DFT results

| Formula | Space group | System | Functional | Remark | Result | measured |
|---|---|---|---|---|---|---|
| Cd3S4TeZn2 | I-4m2, No. 119 | neutral vacant cadmium site (next to 4 S), periodic cell with 30 atoms | PBEsol | doubtful | total spin moment per cell 0.370 μB; highest spin magnetic moment among all atomic sites 0.045 μB | - |
| InTe | P-6m2, No. 187 | - | PET-MAD-S 1.6+D3(BJ) (machine-learned potential) | - | formation energy from the elements -0.47 eV/atom | InTe (I4/mcm): formation enthalpy = -17.2 kcal/mol (298 K) |
| CaCrF4 | I4/mcm, No. 140 | neutral vacant chromium site, 24-atom supercell, referenced to the pure elements | r2SCAN | doubtful | defect formation enthalpy ΔH_f 2.31 eV | - |
| As3C4PTe2 | - | free-standing 2D crystal | PBE | doubtful: it includes the strain energy of another functional's geometry | mixing energy relative to isostructural C2As2Te and C2P2Te sheets -2.538 meV/atom | - |
| LiAg3 | Fm-3m | - | PBEsol | doubtful | highest Γ-point phonon frequency of the simulation cell 325.5 cm⁻¹ | - |
| Al3AsIn3P3Sb2 | P31m, No. 157 | (10-10)-oriented surface, film thickness 6.3 Å | PBE | - | average nearest-neighbor distance 2.498 angstrom; film thickness t from the outermost nuclear positions 5.197 angstrom; minimum nearest-neighbour distance 2.347 angstrom | - |
| NbO4Y | P2/c, No. 13 | - | PBE | - | direction-averaged hole mass m_h (harmonic mean) 1.764 m₀ | - |
| GeSi3C3Sn | P3m1 | (11-20) surface, 8.3 Å film | r2SCAN | - | surface formation energy 0.92 J m⁻² | - |
| PdNiSi2 | Pmn21 | neutral Ni vacancy, 32-atom cell, from the pure elements | PBEsol | - | defect formation enthalpy ΔH_f 2.04 eV | - |
| N3TaW2 | P-6m2, No. 187 | substitutional carbon on the nitrogen site (next to 6 W), site fraction 1/12 | PET-MAD-S 1.6 (machine-learned potential) | - | energy of substitution -0.29 eV | - |
| BiSb5As6 | Cm | - | PBE | - | mean atomic volume 27.4 Å³/atom | - |
| Ti | Fm-3m | (111) surface, 4.7 Å film | PBE | - | average nearest-neighbor distance 2.671 angstrom; film thickness t from the outermost nuclear positions 2.079 angstrom; minimum nearest-neighbour distance 2.671 angstrom | - |
| O3PrTi | R-3c, No. 167 | - | PBE | - | formation energy from the elements -3.25 eV/atom | - |
| ClMg2N | R-3m, No. 166 | neutral magnesium self-interstitial, 28-atom supercell, referenced to the pure elements | PBEsol | - | defect formation enthalpy ΔH_f 6.48 eV | - |
| Ge2S5Sc2 | P-3m1, No. 164 | free-standing 2D crystal, 2 layers thick | rev-vdW-DF2 | - | energy of cleavage 0.29 J m⁻² | - |
| InP | - | thin film exposing the (110) face, approximately 8 Å thick, with Bi on the outermost P sites | PBE | - | CBM depth below vacuum 3.34 eV | - |